hafnium niobium nitride (HfNbN2) [Pmmn] was studied in PBE+rVV10L, where its calculated bandgap energy equals 0.00 eV.
cesium gold antimonide (Cs5AuSb2) [R-3m] was studied in HSE06@PBE, where its calculated bandgap energy equals 1.31 eV.
Cu2ScGaO4 [P-3m1] was studied in mBJ, where its calculated bandgap energy equals 1.23 eV.
ordered PbZr0.5Ti0.5O3 [Amm2] was studied in GW (G₀W₀@PBE), where its calculated bandgap energy equals 2.67 eV.